We ran HSE06 on V_O close to the interface in SiO2/Si(001) model 3 (interface 1, depth 2.7 Å into a-SiO2, 2 silicon neighbors) (remark: one site in one model; one charge is only metastable; not converged with the cell's size; this method missed its lab check) and found that its Fermi energy relative to the Si VBM at which charge states +2 and 0 are equally stable is -1.59 eV, its Ec − E(+2/0), Si is 2.71 eV, its (+2/0) charge transition level above the VBM of amorphous SiO2 is 2.01 eV and its depth of the (+2/0) defect level below the conduction band edge of amorphous SiO2 is 5.47 eV.